Calculated properties

crystal & space group & theory & result \\
\hline
Al3 Co1 Cu3 Ir2 & Fmm2 & r2SCAN & mean Ir–neighbor distance (8 nearest neighbors) 2.561 Å \\
Sc6Ir3RhCu2 & Cm & r2SCAN & mean Ir–neighbor distance (8 nearest neighbors) 2.789 Å; mean Rh–neighbor distance (8 nearest neighbors) 2.792 Å \\